Calculated properties

According to r2SCAN+rVV10, orthorhombic NbO<sub>2</sub>I (space group No. 40) has a density of 5.41 g/cm³, an energy above competing phases of -20 meV/atom and a cohesive energy of 5.71 eV/atom.
According to r2SCAN, monoclinic Ba<sub>3</sub>Be<sub>4</sub>Si<sub>4</sub>B<sub>4</sub>O<sub>21</sub> (space group No. 7) has a density of 4.19 g/cm³, an energy above competing phases of 12 meV/atom and a cohesive energy of 6.48 eV/atom.